Compound & Space group & Case & Functional & Computed minimum direct energy gap [eV] \\
\hline
Rb2PBr5 & - & (100) film, about 12 Å thick (on the ordered crystal's own axes), with I for the outermost Br & HSE06 & 2.899 \\
La$_{5}$P$_{4}$As (010) surface & Immm, no. 71 & 12.0 Å film & HSE06 & 0.169 \\
SrCaTe$_{4}$ (100) surface & P4/nbm, no. 125 & 3.4 Å film & LDA & 0.687 \\
RhPCl$_{2}$ & P3m1, no. 156 & two-dimensional structure, 2 layers & HSE06+D3 & 2.821 \\
Sb$_{2}$Te$_{5}$ & C2/m, no. 12 & two-dimensional structure, 1 layer & LDA & 0.991 \\
SrAg2GeS4 & I222 & (001) surface, 7.6 Å film & HISS+SOC & 3.101 \\
lead hexafluorozirconate & - & thin (110)-oriented layer, about 9 Å thick, with Br for the outermost F & HSE03 & 4.530 \\
MgPb$_{3}$S$_{2}$Se$_{2}$ (10$\bar{1}$0) surface & R$\bar{3}$m, no. 166 & 3.6 Å film & HSE06 & 0.835 \\